Simulation summary

- 2H-WSe2 (P63/mmc) with Ge on 2.08% of the Se sites (6.7×10²⁰ cm⁻³), bulk layered crystal, periodic array of neutral dopants, at the undoped r2SCAN+rVV10 lattice, no spin-orbit coupling: LAK on r²SCAN+rVV10 geometries (remark: not checked against measurements) shift of the conduction band edge on doping (aligned at the host's cores) 0.017 eV, spectral weight kept by the conduction band edge 97 %, share of the conduction band edge on Ge 0.2 %
- MoTe2 (2H polytype, P63/mmc) containing 5.4×10²⁰ Sn atoms per cm³ on 4.17% of its Mo lattice sites, bulk layered host at its undoped r2SCAN+rVV10 lattice constants, regularly spaced neutral dopants, without spin-orbit effects: TASK on r²SCAN+rVV10 geometries (remark: not checked against measurements) shift of the conduction band edge on doping (aligned at the host's cores) 0.025 eV, spectral weight kept by the conduction band edge 65 %, share of the conduction band edge on Sn 0.9 %, spin splitting of the conduction band edge (minority minus majority) 0.109 eV
- 2H-MoTe2 (P63/mmc) with Zr on 4.17% of the Mo sites (5.4×10²⁰ cm⁻³), bulk layered crystal, periodic array of neutral dopants, at the undoped r2SCAN+rVV10 lattice, site symmetry mm2, no spin-orbit coupling: r²SCAN on r²SCAN+rVV10 geometries (remark: not checked against measurements; another form is close in energy, and other methods may prefer it; its carriers are neither clearly free nor bound) shift of the conduction band edge on doping (aligned at the host's cores) 0.029 eV, spectral weight kept by the conduction band edge 92 %, share of the conduction band edge on Zr 0.7 %, spin splitting of the conduction band edge (minority minus majority) 0.060 eV
- BP:Cd (F-43m, [Cd] = 2.7×10²¹ cm⁻³, 6.25% of the B sublattice), periodic charge-neutral doping, pristine r2SCAN lattice constants, SOC not included: TASK on r²SCAN geometries (remark: not checked against measurements; its carriers are neither clearly free nor bound) shift of the conduction band edge on doping (aligned at the host's cores) 0.213 eV, spectral weight kept by the conduction band edge 89 %, share of the conduction band edge on Cd 5.7 %
- InGaZnO4 (R3m) with Ti on 25% of the Zn sites (3.1×10²¹ cm⁻³), crystal with Ga and Zn in separate layers, periodic array of neutral dopants, at the undoped r2SCAN lattice, site symmetry m, no spin-orbit coupling: TASK on r²SCAN geometries (remark: not checked against measurements; another form is close in energy, and other methods may prefer it; dopant states pin the Fermi level, so the carrier count is an estimate) shift of the conduction band edge on doping (aligned at the host's cores) -0.061 eV, spectral weight kept by the conduction band edge 97 %, share of the conduction band edge on Ti 1.1 %, spin splitting of the conduction band edge (minority minus majority) 0.081 eV
- α-Ga2O3 (R-3c) with Ce on 6.25% of the Ga sites (2.6×10²¹ cm⁻³), periodic array of neutral dopants, at the undoped r2SCAN lattice, no spin-orbit coupling: TASK on r²SCAN geometries (remark: not checked against measurements; dopant states pin the Fermi level, so the carrier count is an estimate) shift of the conduction band edge on doping (aligned at the host's cores) 0.225 eV, spectral weight kept by the conduction band edge 78 %, share of the conduction band edge on Ce 4.6 %, spin splitting of the conduction band edge (minority minus majority) 0.028 eV
- hexagonal GaN (P63mc) with P substituting for 6.25% of the N atoms (2.7×10²¹ cm⁻³), periodic charge-neutral doping, pristine r2SCAN lattice constants, SOC not included: LAK on r²SCAN geometries (remark: not checked against measurements) shift of the conduction band edge on doping (aligned at the host's cores) 0.089 eV, spectral weight kept by the conduction band edge 88 %, share of the conduction band edge on P 1.1 %
- Sb-doped MgZnO2 (Pmc2₁), 6.25% Sb_Mg, 1.3×10²¹ cm⁻³, ordered (non-random) alloy, ordered array of neutral dopants, undoped-host r2SCAN cell, site point group Cs, SOC off: HSE06 on r²SCAN geometries (remark: not checked against measurements; another form is close in energy, and other methods may prefer it) shift of the conduction band edge on doping (aligned at the host's cores) 0.160 eV, spectral weight kept by the conduction band edge 82 %, share of the conduction band edge on Sb 8.8 %
- Al-site-doped AlP (F-43m) with 7.6×10²⁰ Cd atoms per cm³ (3.12% of that sublattice), periodic charge-neutral doping, pristine r2SCAN lattice constants, SOC not included: LAK on r²SCAN geometries (remark: not checked against measurements; its carriers are neither clearly free nor bound) shift of the conduction band edge on doping (aligned at the host's cores) 0.056 eV, spectral weight kept by the conduction band edge 98 %, share of the conduction band edge on Cd 1.4 %
- Si (Fd-3m) with Zn on 1.56% of the Si sites (7.7×10²⁰ cm⁻³), periodic array of neutral dopants, at the undoped r2SCAN lattice, no spin-orbit coupling: LAK on r²SCAN geometries (remark: not checked against measurements; its carriers are neither clearly free nor bound) shift of the conduction band edge on doping (aligned at the host's cores) 0.086 eV, spectral weight kept by the conduction band edge 98 %, share of the conduction band edge on Zn 1.0 %, spin splitting of the conduction band edge (minority minus majority) 0.009 eV
- BP (F-43m) with Mg on 6.25% of the B sites (2.7×10²¹ cm⁻³), periodic array of neutral dopants, at the undoped r2SCAN lattice, no spin-orbit coupling: LAK on r²SCAN geometries (remark: not checked against measurements; its carriers are neither clearly free nor bound) shift of the conduction band edge on doping (aligned at the host's cores) 0.186 eV, spectral weight kept by the conduction band edge 89 %, share of the conduction band edge on Mg 1.7 %
- Si-site-doped SiGe (F-43m) with 3.7×10²⁰ Mn atoms per cm³ (1.56% of that sublattice), periodically doped ordered alloy, neutral impurities, r2SCAN cell parameters from before doping, excluding SOC: r2SCAN (remark: not checked against measurements; its carriers are neither clearly free nor bound) shift of the conduction band edge on doping (aligned at the host's cores) 0.028 eV, spectral weight kept by the conduction band edge 96 %, share of the conduction band edge on Mn 3.3 %, spin splitting of the conduction band edge (minority minus majority) -0.032 eV